PBE+D3(BJ) gives SnSSe (P-3m1) (-0.8% biaxial strain in the (0001) plane, indexed on the ordered cell) a lattice constant a of 3.725 Å and a lattice constant c of 11.86 Å. As measured, unstrained SnSSe (CdI2 type (C6), P-3m1) has a = 3.716 Å.